Simulation summary

Q: What does PBEsol give for triclinic Ba2Sr2Ti2Se5S3 (No. 1)?
A: The CBM effective mass is 1.10 m₀.

Q: What does SCAN+rVV10 give for monoclinic RbAsS2 (No. 9)?
A: The CBM effective mass is 1.43 m₀.